Relaxed structures from a DFT study of a Si dangling bond (backed by two Si and one O) near the interface of HfO2/SiO2 on Si(001) (model 2)

They can include metastable forms and reference structures, such as a clean host or a free molecule. Learned potentials proposed many of the starting structures, and made any amorphous part.

A reaction's end (H5Hf33O131Si122, net moment 1 μB), relaxed in r2SCAN:
291
Lattice="10.8885 0 0 0 10.8885 0 -0.2638 -0.329 39.0348" pbc="T T T"
O 7.892 8.018 0.182
O 2.676 8.107 0.221
O 2.598 2.604 0.339
Si 8.969 9.203 0.546
Si 7.297 1.653 0.603
Si 1.599 6.919 0.559
Si 1.511 1.449 0.726
Si 8.903 3.472 0.694
Si 6.785 6.908 0.667
Si 3.777 9.226 0.716
Si 3.689 3.735 0.775
Si 10.719 8.044 1.713
Si 5.4 2.546 1.834
Si 10.698 2.563 1.931
Si 7.963 5.266 1.899
Si 2.559 5.344 2.038
Si 2.604 10.756 2.031
Si 8.026 10.79 2.018
Si 5.298 8.065 2.053
Si 9.394 6.672 3.185
Si 1.144 9.369 3.248
Si 4.019 1.241 3.3
Si 6.618 3.95 3.308
Si 1.131 3.981 3.307
Si 9.441 1.188 3.369
Si 3.948 6.669 3.381
Si 6.623 9.471 3.373
Si 2.575 2.617 4.608
Si 8.018 2.588 4.649
Si 2.528 8.043 4.648
Si 8.034 8.041 4.606
Si 5.283 5.29 4.711
Si 10.689 5.344 4.66
Si 10.759 10.714 4.708
Si 5.274 10.787 4.746
Si 1.236 1.24 6.001
Si 3.888 3.958 6.045
Si 9.346 3.967 6.024
Si 1.183 6.683 6.019
Si 6.662 6.691 6.003
Si 3.881 9.402 6.038
Si 9.358 9.38 6.038
Si 6.658 1.26 6.053
Si 5.271 2.609 7.388
Si 10.734 2.596 7.359
Si 2.537 5.34 7.4
Si 7.989 5.329 7.382
Si 5.272 8.037 7.373
Si 10.72 8.027 7.389
Si 2.549 10.778 7.397
Si 7.997 10.76 7.398
Si 3.924 1.239 8.744
Si 9.357 1.25 8.744
Si 1.18 3.965 8.747
Si 6.61 3.989 8.743
Si 9.345 6.682 8.744
Si 1.177 9.408 8.737
Si 3.904 6.705 8.772
Si 6.623 9.396 8.755
Si 2.573 2.613 10.084
Si 7.975 2.629 10.091
Si 5.264 5.334 10.128
Si 10.678 5.316 10.099
Si 7.989 8.033 10.117
Si 2.549 8.101 10.132
Si 10.681 10.728 10.092
Si 5.264 10.766 10.112
Si 1.187 1.216 11.361
Si 6.625 1.249 11.446
Si 1.134 6.713 11.416
Si 3.933 3.948 11.486
Si 9.292 4.004 11.488
Si 6.633 6.686 11.499
Si 9.316 9.396 11.508
Si 3.915 9.465 11.538
Si 10.691 2.537 12.666
Si 2.511 5.355 12.722
Si 7.938 -0.098 12.843
Si 2.513 -0.007 12.851
Si 5.315 2.578 12.867
Si 7.938 5.339 12.944
Si 10.674 8.013 12.86
Si 5.312 8.076 12.861
Si 1.117 3.936 13.918
Si 9.376 1.252 14.118
Si 3.879 6.677 14.088
Si 1.177 9.432 14.126
Si 3.856 1.373 14.28
Si 6.616 3.908 14.339
Si 9.29 6.724 14.34
Si 6.594 9.489 14.306
Si 10.489 4.951 15.337
Si 4.855 5.049 15.423
Si 2.745 8.248 15.383
Si 10.556 10.615 15.442
Si 8.313 2.724 15.602
Si 4.878 10.568 15.589
Si 8.234 8.465 15.671
Si 3.569 3.111 15.925
O 3.828 9.353 15.918
O 9.389 3.909 15.957
O 9.447 9.517 15.983
H 0.281 0.359 16.64
O 0.533 5.374 16.592
O 2.104 2.987 16.653
H 5.279 5.593 16.746
O 2.101 7.546 16.705
O 8.046 1.906 16.998
O 5.24 0.265 17.083
O 4.694 2.801 17.113
O 7.599 8.226 17.181
H 1.918 3.582 17.39
Si 1.222 6.473 17.498
Si 4.996 1.549 18.061
O 0.025 7.268 18.224
Si 7.856 1.32 18.506
O 2.179 5.586 18.493
O 7.914 10.576 18.48
Si 7.665 8.989 18.614
O 6.34 1.724 18.945
O 3.736 1.456 19.124
O 3.956 7.369 19.061
O 4.141 9.898 19.384
O 8.935 1.949 19.522
O 8.88 8.369 19.512
O 6.352 8.552 19.483
Si 10.404 7.8 19.645
Si 3.125 6.127 19.69
Si 4.785 8.503 19.859
Si 3.696 0.291 20.23
O 4.23 5.107 20.244
O 0.621 8.721 20.311
O 10.652 3.755 20.598
O 10.079 6.496 20.607
Si 9.814 2.364 20.84
O 6.84 5.758 20.773
O 2.084 6.512 20.901
O 2.299 -0.14 20.973
O -0.04 1.104 21.091
Si 5.471 5.075 21.29
O 4.306 8.325 21.418
O 4.667 0.618 21.465
O 5.621 3.525 21.686
Hf 8.34 6.66 21.688
Hf 2.027 8.459 21.736
O 7.086 10.432 21.721
Hf 0.354 5.21 21.872
Si 1.131 0.497 22
O 8.863 2.448 22.163
O 9.204 8.593 22.256
Si 5.782 0.179 22.503
O 6.91 7.92 22.638
Si 7.8 9.317 22.675
O 0.787 9.957 22.737
O 9.261 5.399 22.827
O 5.136 5.731 22.797
O 1.773 1.525 23.017
O 0.654 7.314 22.998
O 0.083 3.677 23.105
O 2.132 4.994 23.165
O 6.157 1.455 23.448
O 3.004 8.154 23.538
Hf 5.477 3.479 23.625
Hf 5.006 7.681 23.63
O 5.478 9.945 23.672
Hf 9.183 3.308 23.924
Hf 10.446 8.831 24.069
O 8.222 10.026 24.07
Hf 1.703 3.167 24.169
O 3.76 2.763 24.341
O 7.262 3.961 24.28
Hf 2.036 6.54 24.505
O 9.019 7.7 25.005
Hf 6.756 0.338 25.221
O -0.052 2.387 25.241
O 3.899 6.507 25.192
O 8.335 1.827 25.257
O 6.224 7.465 25.293
O 0.718 5.201 25.377
O 0.14 10.235 25.447
O 0.727 7.807 25.641
O 5.288 4.31 25.89
O 9.165 4.456 25.922
O 5.905 1.895 26.142
Hf 10.034 6.311 26.142
O 2.127 3.323 26.179
Hf 9.864 0.81 26.296
Hf 3.991 2.657 26.446
Hf 7.245 3.556 26.405
O 5.774 9.978 26.438
Hf 7.548 8.515 26.475
O 8.273 10.444 26.546
Hf 5.234 6.227 26.769
Hf 0.286 3.682 27.041
O 3.376 0.858 27.204
Hf 1.273 9.434 27.189
O 3.148 8.696 27.287
O 6.93 5.199 27.535
O 9.008 7.511 27.503
O 9.765 2.311 27.69
O 0.09 0.031 27.907
O -0.109 5.527 27.889
O 6.293 7.726 27.864
Hf 4.566 10.045 28.133
O 3.871 6.08 28.242
O 7.274 2.757 28.311
O 3.905 3.352 28.352
O 1.159 2.659 28.531
O 0.797 8.026 28.511
O 6.506 10.045 29.095
Hf 2.876 1.693 29.163
Hf 2.776 7.586 29.244
O 2.387 10.191 29.177
Hf 9.964 7.097 29.31
O 4.675 0.79 29.391
Hf 10.517 1.353 29.457
Hf 7.207 4.453 29.531
O 8.641 0.701 29.63
Hf 6.644 1.232 29.573
O 4.463 8.545 29.662
O 8.916 5.406 29.753
Hf 6.415 8.053 29.919
Hf 4.143 4.638 30.011
O 5.944 5.96 29.994
O 8.551 8.352 30.104
O 5.702 3.135 30.276
O 1.463 1.21 30.523
O 2.724 5.93 30.506
O 2.936 3.144 30.825
O 10.52 10.389 30.796
O 10.498 2.821 31.043
O -0.131 6.421 31.017
O 1.905 8.181 31.05
Hf 1.65 10.149 31.182
Hf 8.541 10.257 31.24
O 7.883 3.772 31.381
O 7.053 1.066 31.512
Hf 9.727 4.694 31.58
O 6.777 9.175 31.676
Hf 1.392 2.68 32.03
O 3.397 10.393 32.048
O 4.962 4.675 32.145
Hf 1.586 6.504 32.244
Hf 6.186 2.824 32.332
O 0.834 4.556 32.484
O 5.426 7.365 32.551
O 1.13 0.692 32.917
O 4.751 1.567 32.927
Si 4.776 5.965 33.141
Si 6.194 8.691 33.12
O 8.867 10.317 33.212
Si 4.207 0.105 33.298
O 9.014 5.385 33.272
O 3.215 6.228 33.354
O 0.602 7.606 33.565
O 5.288 9.864 33.762
O 7.419 8.394 34.148
O 6.612 3.314 34.188
Si 1.671 0.889 34.431
O 1.599 2.589 34.376
O 5.643 5.752 34.477
O 3.159 0.311 34.562
Si 8.553 9.514 34.583
Si 9.259 5.145 34.839
O 10.201 3.807 34.974
Si 0.055 7.646 35.069
Si 6.427 4.537 35.205
O 9.922 8.899 35.214
Si 0.809 3.557 35.509
O 10.065 6.359 35.503
O 0.75 0.383 35.644
O 1.64 4.896 35.738
O 7.902 4.986 35.694
O 7.887 10.381 35.8
O 1.351 7.551 36.076
O 5.502 4.255 36.5
Si 1.931 6.17 36.72
O 0.725 2.662 36.851
O 3.547 6.183 36.905
Si 0.206 1.128 36.989
O 9.492 1.094 37.063
Si 8.317 -0.009 37.273
Si 4.673 5.182 37.529
O 7.083 0.699 38.082
O 1.132 5.892 38.121
O 8.953 9.667 38.167
O 0.806 0.458 38.323
H 9.012 3.535 38.344
O 3.898 4.114 38.44
O 5.729 6.064 38.377
H 4.141 9.506 38.549

A reaction's end (H5Hf33O131Si122, net moment 1 μB), relaxed in r2SCAN:
291
Lattice="10.8885 0 0 0 10.8885 0 -0.2638 -0.329 39.0348" pbc="T T T"
O 7.946 7.983 0.186
O 2.737 8.065 0.239
O 2.659 2.572 0.341
Si 7.348 1.625 0.628
Si 1.648 6.889 0.581
Si 9.018 9.173 0.551
Si 1.568 1.421 0.73
Si 8.965 3.437 0.713
Si 6.835 6.878 0.673
Si 3.838 9.186 0.73
Si 3.741 3.708 0.787
Si 10.772 8.018 1.726
Si 5.457 2.519 1.848
Si 10.763 2.529 1.95
Si 8.021 5.234 1.905
Si 2.664 10.723 2.032
Si 8.085 10.756 2.032
Si 2.613 5.309 2.056
Si 5.36 8.03 2.072
Si 9.455 6.636 3.196
Si 4.084 1.202 3.307
Si 1.199 3.94 3.334
Si 6.686 3.914 3.319
Si 1.211 9.335 3.257
Si 9.509 1.147 3.382
Si 4.013 6.627 3.396
Si 6.69 9.432 3.392
Si 2.653 2.574 4.628
Si 8.104 8.001 4.623
Si 8.089 2.55 4.659
Si 5.354 5.25 4.724
Si 10.754 5.31 4.675
Si 2.595 8.005 4.658
Si 10.83 10.676 4.721
Si 5.339 10.751 4.759
Si 1.312 1.194 6.015
Si 9.419 3.925 6.038
Si 1.255 6.645 6.033
Si 6.737 6.644 6.017
Si 6.732 1.22 6.062
Si 3.976 3.911 6.066
Si 9.436 9.338 6.054
Si 3.951 9.359 6.051
Si 5.368 2.57 7.417
Si 10.819 2.558 7.366
Si 2.615 5.292 7.403
Si 8.067 5.286 7.4
Si 5.343 7.987 7.378
Si 10.798 7.988 7.411
Si 2.62 10.727 7.415
Si 8.073 10.72 7.404
Si 4.002 1.193 8.743
Si 9.448 1.207 8.74
Si 6.706 9.339 8.749
Si 1.263 3.926 8.759
Si 6.719 3.944 8.787
Si 3.983 6.644 8.777
Si 9.429 6.634 8.761
Si 1.26 9.355 8.773
Si 2.662 2.575 10.082
Si 8.129 2.598 10.117
Si 5.343 5.288 10.144
Si 10.773 5.277 10.115
Si 2.628 8.016 10.146
Si 8.068 7.982 10.12
Si 5.338 10.703 10.08
Si 10.747 10.691 10.102
Si 1.259 1.191 11.349
Si 6.727 1.191 11.365
Si 4.007 3.905 11.502
Si 1.22 6.643 11.475
Si 6.72 6.637 11.511
Si 9.39 9.342 11.514
Si 4.006 9.382 11.506
Si 9.459 3.964 11.558
Si 2.588 -0.096 12.746
Si 0.023 2.548 12.765
Si 5.436 2.503 12.765
Si 2.592 5.275 12.783
Si 7.981 10.73 12.785
Si 8.042 5.294 12.943
Si 5.399 8.038 12.862
Si 10.725 7.971 12.882
Si 9.411 1.237 13.999
Si 3.965 1.25 14.094
Si 3.985 6.632 14.096
Si 1.3 9.373 14.107
Si 1.376 3.842 14.221
Si 6.709 3.814 14.27
Si 6.648 9.48 14.308
Si 9.342 6.693 14.379
Si 10.508 10.505 15.194
Si 4.942 4.916 15.328
Si 3.391 3.127 15.399
Si 10.548 4.921 15.372
Si 2.826 8.173 15.393
Si 8.379 2.663 15.53
Si 4.877 10.537 15.533
Si 8.255 8.46 15.681
O 9.46 3.824 15.93
O 3.877 9.299 15.959
O 9.491 9.524 16.007
H 0.878 1.183 16.668
O 0.457 5.323 16.721
H 5.259 5.278 16.741
O 2.086 7.472 16.662
O 0.142 0.556 16.778
O 8.232 1.804 16.95
O 5.093 0.407 16.98
O 3.768 2.694 16.985
H 10.255 1.072 17.095
O 7.569 8.329 17.185
Si 1.191 6.467 17.532
Si 4.678 1.698 17.879
O 0.016 7.338 18.219
Si 7.638 1.451 18.437
O 6.139 2.117 18.518
O 7.563 10.708 18.535
O 2.14 5.632 18.558
Si 7.586 9.09 18.622
O 3.889 7.453 19.102
O 3.654 1.503 19.154
O 8.917 8.621 19.427
O 4.21 9.975 19.423
O 8.681 2.022 19.549
O 6.347 8.509 19.523
Si 10.358 7.897 19.618
Si 3.08 6.193 19.729
Si 4.774 8.545 19.9
Si 3.67 0.343 20.252
O 4.198 5.18 20.269
O 0.598 8.774 20.305
O 10.483 3.813 20.577
O 9.971 6.598 20.581
Si 9.668 2.407 20.822
O 6.808 5.794 20.797
O 2.246 -0.1 20.944
O 2.034 6.569 20.94
O -0.134 1.161 20.998
Si 5.433 5.121 21.311
O 4.597 0.7 21.512
O 4.277 8.378 21.455
O 5.579 3.568 21.696
Hf 8.281 6.705 21.732
Hf 1.97 8.517 21.747
O 7.001 10.475 21.721
Hf 0.273 5.253 21.842
Si 1.039 0.556 21.929
O 8.79 2.455 22.192
O 9.139 8.647 22.234
Si 5.72 0.231 22.532
O 6.855 7.974 22.666
Si 7.743 9.374 22.67
O 0.698 10.03 22.701
O 9.228 5.447 22.844
O 5.099 5.773 22.818
O 1.686 1.597 22.934
O 0.59 7.376 22.995
O 0.027 3.715 23.069
O 2.065 5.037 23.147
O 6.123 1.501 23.468
Hf 5.43 3.52 23.636
Hf 4.947 7.727 23.645
O 2.944 8.211 23.555
O 5.427 9.999 23.703
Hf 9.147 3.342 23.936
O 8.195 10.093 24.049
Hf 1.652 3.206 24.137
Hf 10.387 8.888 24.061
O 3.707 2.781 24.322
O 7.225 3.996 24.282
Hf 1.977 6.579 24.493
O 8.969 7.75 25.003
Hf 6.725 0.375 25.233
O -0.095 2.425 25.22
O 3.84 6.542 25.188
O 8.296 1.866 25.274
O 6.173 7.503 25.305
O 0.663 5.236 25.359
O 0.115 10.276 25.435
O 0.677 7.845 25.641
O 5.236 4.339 25.87
O 9.12 4.489 25.928
Hf 9.987 6.35 26.136
O 5.859 1.926 26.151
O 2.082 3.361 26.155
Hf 9.834 0.841 26.293
Hf 3.937 2.678 26.434
Hf 7.197 3.587 26.404
Hf 7.497 8.545 26.495
O 5.749 10.01 26.452
O 8.248 10.469 26.54
Hf 5.184 6.254 26.764
Hf 0.254 3.718 27.035
O 3.328 0.881 27.194
Hf 1.247 9.46 27.178
O 3.12 8.716 27.288
O 6.872 5.223 27.533
O 8.964 7.533 27.507
O 9.748 2.338 27.686
O 0.069 0.059 27.898
O -0.134 5.565 27.876
O 6.244 7.749 27.874
Hf 4.537 10.061 28.145
O 3.832 6.1 28.24
O 7.261 2.783 28.306
O 3.874 3.374 28.34
O 1.136 2.692 28.524
O 0.767 8.06 28.509
O 6.479 10.061 29.101
Hf 2.847 1.713 29.155
Hf 2.743 7.606 29.244
O 2.372 10.221 29.178
Hf 9.938 7.123 29.311
O 4.656 0.821 29.373
Hf 10.495 1.377 29.453
Hf 7.183 4.477 29.529
O 8.621 0.716 29.615
Hf 6.627 1.253 29.564
O 8.895 5.427 29.744
O 4.431 8.563 29.671
Hf 6.381 8.07 29.935
Hf 4.118 4.654 30.005
O 5.916 5.978 29.995
O 8.524 8.371 30.108
O 5.683 3.153 30.267
O 1.439 1.233 30.519
O 2.703 5.949 30.504
O 2.917 3.16 30.822
O 10.501 10.412 30.79
O 10.476 2.839 31.043
O -0.151 6.442 31.014
O 1.876 8.202 31.049
Hf 1.633 10.172 31.182
Hf 8.523 10.279 31.24
O 7.862 3.799 31.376
O 7.045 1.088 31.501
Hf 9.709 4.713 31.576
O 6.758 9.204 31.68
Hf 1.373 2.697 32.03
O 3.385 10.406 32.041
O 4.944 4.686 32.141
Hf 1.572 6.519 32.244
Hf 6.169 2.842 32.326
O 0.821 4.574 32.478
O 5.433 7.375 32.538
O 1.12 0.704 32.913
O 4.748 1.573 32.921
Si 4.77 5.979 33.135
Si 6.189 8.704 33.125
O 8.861 10.325 33.211
Si 4.199 0.112 33.293
O 9.016 5.391 33.279
O 3.211 6.255 33.343
O 0.604 7.609 33.579
O 5.271 9.867 33.765
O 7.415 8.406 34.148
O 6.609 3.33 34.176
Si 1.665 0.899 34.427
O 1.591 2.599 34.372
O 5.638 5.764 34.47
O 3.152 0.324 34.556
Si 8.557 9.519 34.586
Si 9.26 5.151 34.847
O 10.202 3.813 34.987
Si 0.06 7.647 35.085
Si 6.424 4.549 35.198
O 9.927 8.902 35.213
Si 0.811 3.562 35.519
O 10.065 6.363 35.514
O 0.752 0.386 35.641
O 1.647 4.898 35.743
O 7.897 4.996 35.691
O 7.902 10.38 35.811
O 1.356 7.546 36.093
O 5.503 4.256 36.491
Si 1.945 6.165 36.734
O 0.738 2.659 36.856
O 3.563 6.176 36.917
Si 0.227 1.122 37
O 9.515 1.079 37.085
Si 8.345 -0.03 37.289
Si 4.693 5.178 37.541
O 7.114 0.67 38.106
O 1.157 5.877 38.138
O 8.988 9.639 38.167
O 0.848 0.448 38.322
H 9.076 3.497 38.362
O 5.763 6.051 38.381
O 3.934 4.104 38.455
H 4.205 9.454 38.558

A reaction's end (H5Hf33O131Si122, net moment 1 μB), relaxed in r2SCAN:
291
Lattice="10.8885 0 0 0 10.8885 0 -0.2638 -0.329 39.0348" pbc="T T T"
O 7.898 8.013 0.183
O 2.681 8.102 0.223
O 2.604 2.599 0.34
Si 8.975 9.198 0.546
Si 7.303 1.649 0.604
Si 1.605 6.914 0.56
Si 1.517 1.444 0.725
Si 8.909 3.467 0.694
Si 6.791 6.904 0.668
Si 3.782 9.222 0.716
Si 3.695 3.73 0.775
Si 10.724 8.039 1.713
Si 5.406 2.541 1.834
Si 10.704 2.558 1.931
Si 7.969 5.261 1.899
Si 2.565 5.339 2.039
Si 2.61 10.751 2.031
Si 8.032 10.785 2.018
Si 5.304 8.06 2.054
Si 9.4 6.667 3.185
Si 1.15 9.364 3.248
Si 4.025 1.237 3.3
Si 6.624 3.945 3.307
Si 1.137 3.976 3.308
Si 9.447 1.183 3.369
Si 3.954 6.664 3.38
Si 6.629 9.467 3.373
Si 2.581 2.612 4.609
Si 8.024 2.583 4.649
Si 2.534 8.038 4.648
Si 8.04 8.036 4.606
Si 5.289 5.286 4.71
Si 10.695 5.339 4.66
Si 10.765 10.709 4.707
Si 5.279 10.782 4.747
Si 1.241 1.235 6.001
Si 3.895 3.954 6.045
Si 9.351 3.962 6.024
Si 1.189 6.678 6.019
Si 6.668 6.686 6.002
Si 3.886 9.397 6.038
Si 9.363 9.376 6.038
Si 6.664 1.256 6.052
Si 5.278 2.605 7.389
Si 10.739 2.59 7.359
Si 2.543 5.335 7.4
Si 7.994 5.324 7.382
Si 5.277 8.032 7.372
Si 10.725 8.022 7.388
Si 2.554 10.773 7.399
Si 8.001 10.755 7.397
Si 3.929 1.235 8.742
Si 9.362 1.244 8.743
Si 1.186 3.958 8.745
Si 6.618 3.985 8.745
Si 9.35 6.679 8.743
Si 1.181 9.402 8.738
Si 3.91 6.701 8.772
Si 6.627 9.391 8.753
Si 2.577 2.607 10.084
Si 7.983 2.623 10.093
Si 5.27 5.331 10.128
Si 10.685 5.31 10.094
Si 7.994 8.03 10.116
Si 2.554 8.095 10.135
Si 10.684 10.722 10.091
Si 5.269 10.761 10.108
Si 1.19 1.208 11.359
Si 6.628 1.242 11.444
Si 1.137 6.705 11.416
Si 3.938 3.944 11.486
Si 9.303 4.001 11.486
Si 6.64 6.684 11.499
Si 9.319 9.392 11.51
Si 3.918 9.466 11.536
Si 10.702 2.533 12.67
Si 2.516 5.348 12.726
Si 7.94 -0.101 12.844
Si 2.513 -0.013 12.854
Si 5.316 2.568 12.865
Si 7.946 5.333 12.94
Si 10.676 8.003 12.858
Si 5.317 8.08 12.856
Si 1.139 3.915 13.932
Si 9.376 1.253 14.12
Si 3.889 6.679 14.081
Si 1.181 9.415 14.127
Si 3.833 1.394 14.283
Si 6.628 3.896 14.326
Si 9.297 6.715 14.34
Si 6.587 9.495 14.307
Si 10.502 4.939 15.343
Si 4.876 5.05 15.399
Si 2.748 8.236 15.386
Si 10.556 10.614 15.429
Si 8.315 2.724 15.605
Si 4.86 10.582 15.588
Si 8.232 8.461 15.667
Si 3.531 3.171 15.905
O 3.813 9.362 15.92
O 9.389 3.91 15.959
O 9.455 9.511 15.956
H 2.212 3.278 16.568
O 0.564 5.346 16.583
O 0.303 0.514 16.722
H 5.285 5.583 16.73
O 2.101 7.536 16.707
O 8.021 1.918 16.998
O 5.215 0.283 17.079
O 4.62 2.812 17.126
O 7.604 8.233 17.179
H 0.853 0.024 17.339
Si 1.238 6.443 17.503
Si 4.966 1.566 18.059
O 0.025 7.238 18.214
Si 7.834 1.33 18.505
O 2.193 5.597 18.514
O 7.884 10.586 18.476
Si 7.673 8.995 18.614
O 6.315 1.744 18.934
O 3.711 1.446 19.128
O 3.962 7.383 19.08
O 4.185 9.907 19.407
O 8.91 1.951 19.531
O 8.911 8.398 19.49
O 6.376 8.533 19.495
Si 10.416 7.792 19.632
Si 3.137 6.132 19.701
Si 4.809 8.503 19.878
Si 3.708 0.293 20.246
O 4.248 5.118 20.253
O 0.646 8.711 20.284
O 10.638 3.758 20.602
O 10.079 6.503 20.611
Si 9.809 2.361 20.837
O 6.857 5.76 20.784
O 2.098 6.511 20.921
O 2.306 -0.151 20.974
O -0.032 1.105 21.07
Si 5.486 5.078 21.298
O 4.327 8.326 21.437
O 4.665 0.639 21.485
O 5.635 3.528 21.692
Hf 8.35 6.66 21.708
Hf 2.03 8.455 21.739
O 7.081 10.434 21.721
Hf 0.36 5.205 21.869
Si 1.13 0.495 21.99
O 8.874 2.434 22.172
O 9.207 8.598 22.25
Si 5.786 0.187 22.513
O 6.917 7.925 22.649
Si 7.804 9.324 22.673
O 0.78 9.955 22.725
O 9.273 5.396 22.839
O 5.149 5.732 22.806
O 1.773 1.522 23.009
O 0.657 7.317 22.999
O 0.092 3.674 23.104
O 2.139 4.991 23.17
O 6.17 1.46 23.457
O 3.007 8.157 23.542
Hf 5.483 3.484 23.631
Hf 5.01 7.683 23.633
O 5.485 9.953 23.683
Hf 9.194 3.305 23.927
Hf 10.447 8.834 24.07
O 8.237 10.035 24.063
Hf 1.711 3.161 24.167
O 3.768 2.755 24.34
O 7.272 3.96 24.285
Hf 2.039 6.539 24.506
O 9.022 7.702 25.005
Hf 6.766 0.337 25.226
O -0.045 2.385 25.24
O 3.902 6.507 25.194
O 8.342 1.828 25.264
O 6.228 7.463 25.298
O 0.722 5.202 25.379
O 0.151 10.236 25.444
O 0.73 7.807 25.643
O 5.293 4.307 25.887
O 9.172 4.453 25.928
Hf 10.038 6.311 26.143
O 5.912 1.89 26.152
O 2.134 3.322 26.177
Hf 9.872 0.808 26.296
Hf 3.996 2.651 26.446
Hf 7.251 3.553 26.408
O 5.783 9.975 26.444
Hf 7.55 8.513 26.482
O 8.283 10.439 26.545
Hf 5.238 6.223 26.769
Hf 0.294 3.682 27.041
O 3.379 0.853 27.203
Hf 1.28 9.432 27.188
O 3.155 8.693 27.29
O 6.932 5.195 27.537
O 9.012 7.508 27.505
O 9.774 2.308 27.691
O 0.098 0.028 27.907
O -0.101 5.527 27.89
O 6.295 7.722 27.869
Hf 4.573 10.04 28.137
O 3.875 6.076 28.243
O 7.285 2.755 28.315
O 3.911 3.347 28.352
O 1.166 2.657 28.531
O 0.803 8.026 28.512
O 6.513 10.041 29.099
Hf 2.881 1.688 29.162
Hf 2.781 7.581 29.245
O 2.395 10.193 29.179
Hf 9.971 7.094 29.311
O 4.683 0.788 29.389
Hf 10.523 1.351 29.456
Hf 7.212 4.451 29.533
O 8.648 0.697 29.629
Hf 6.651 1.229 29.574
O 4.468 8.541 29.666
O 8.922 5.403 29.753
Hf 6.418 8.048 29.924
Hf 4.148 4.632 30.01
O 5.948 5.956 29.997
O 8.556 8.347 30.107
O 5.708 3.131 30.277
O 1.468 1.208 30.523
O 2.73 5.926 30.507
O 2.943 3.139 30.826
O 10.526 10.385 30.797
O 10.504 2.818 31.042
O -0.126 6.419 31.018
O 1.911 8.178 31.05
Hf 1.657 10.146 31.182
Hf 8.547 10.252 31.239
O 7.888 3.771 31.384
O 7.061 1.064 31.512
Hf 9.732 4.691 31.581
O 6.781 9.174 31.678
Hf 1.397 2.677 32.03
O 4.967 4.67 32.146
O 3.402 10.388 32.051
Hf 1.592 6.501 32.245
Hf 6.191 2.82 32.333
O 0.84 4.553 32.485
O 5.435 7.361 32.55
O 1.136 0.689 32.918
O 4.759 1.562 32.929
Si 4.782 5.961 33.141
Si 6.2 8.688 33.123
O 8.873 10.312 33.212
Si 4.213 0.1 33.3
O 9.021 5.383 33.274
O 3.222 6.226 33.354
O 0.608 7.601 33.567
O 5.292 9.858 33.766
O 6.619 3.311 34.189
O 7.425 8.39 34.15
Si 1.677 0.886 34.432
O 1.605 2.586 34.378
O 5.649 5.749 34.478
O 3.164 0.308 34.565
Si 8.56 9.51 34.583
Si 9.264 5.142 34.841
O 10.207 3.803 34.976
Si 0.061 7.642 35.071
Si 6.433 4.534 35.205
O 9.928 8.895 35.216
Si 0.815 3.553 35.51
O 10.072 6.355 35.507
O 0.754 0.379 35.644
O 1.646 4.892 35.739
O 7.907 4.983 35.695
O 7.894 10.377 35.8
O 1.357 7.547 36.079
O 5.507 4.251 36.501
Si 1.937 6.166 36.721
O 0.731 2.658 36.853
O 3.553 6.179 36.907
Si 0.212 1.124 36.989
O 9.498 1.09 37.066
Si 8.323 -0.013 37.274
Si 4.678 5.177 37.53
O 7.089 0.693 38.083
O 1.137 5.887 38.123
O 8.958 9.663 38.167
O 0.813 0.453 38.323
H 9.019 3.531 38.344
O 3.904 4.109 38.441
O 5.734 6.059 38.378
H 4.147 9.501 38.549
